DFT results

formula & symmetry & case & theory & remark & result & lab value \\
\hline
HfSnPt$_2$Se$_8$ & C2/m & neutral Se monovacancy (site 1 of 4), 24-atom cell & HSE & - & density of states within about 0.4 eV of the Fermi level 0.153 states/eV per atom & - \\
CoNi$_5$ & P$\bar{6}$m2 & - & PBEsol+DMFT & - & largest lasting moment of a d shell in the paramagnet 0.955 μB; largest instantaneous moment of a d shell 1.661 μB; mass enhancement of the quasiparticles 2.265 & - \\
Ta$_4$Cr$_3$ & Cmmm & W at the Ta position (15-fold site), 1 in 16 & r2SCAN+SOC & - & density of states within about 0.4 eV of the Fermi level 0.790 states/eV per atom & - \\
InAlBP$_3$ & Pmn2$_1$ & (110) facet, 10.5 Å film & LDA & - & calculated band gap 0.5 eV & - \\
Cu$_2$GaAlTe$_4$ & I$\bar{4}$2m & Li at the Cu position, 1 in 8 & LDA & - & calculated gap between filled and empty levels 0.198 eV & - \\
NbIrCo$_4$ & F$\bar{4}$3m & - & PBEsol+DMFT & - & largest lasting moment of a d shell in the paramagnet 0.623 μB; largest instantaneous moment of a d shell 1.739 μB & - \\
corundum-type In2O3 & R-3c & Li substituting for In, 25% Li & LDA & - & calculated widest gap near the Fermi level 2.234 eV; calculated gap between filled and empty levels 0.000 eV & undoped In2O3 (corundum type, R-3c): band gap = 3.0 eV (approximate) \\
YRh$_2$As$_2$ & P4/nmm & (100) facet, 6.2 Å film & AM05 & - & density of states within about 0.2 eV of the Fermi level 0.833 states/eV per atom & - \\
SrAg$_2$Al$_3$ & P6/mmm & Zn at the Ag position, 1 in 12 & r²SCAN & - & lattice constant a 5.630 Å; lattice constant c 4.397 Å; mean distance from the doped site to its 6 nearest neighbours 2.712 Å; change in volume per atom -0.328 % & - \\
Mn$_3$Fe$_8$Si$_5$ & Pm$\bar{3}$m & - & MACE-MPA-0 (machine-learned potential) & - & energy of formation -0.4 eV per atom & - \\
Se$_2$S & P1 & neutral Se monovacancy (site 2 of 4), 36-atom cell & r2SCAN+D3(BJ) & - & mean outward shift of the defect site's first shell of neighbours -0.469 Å; largest shift of a host atom 0.969 Å & - \\
caesium bromide & - & (10$\bar{1}$0)-cut slab, about 13 Å thick & GW (G₀W₀@r2SCAN) & doubtful & calculated smallest direct gap 6.365 eV & - \\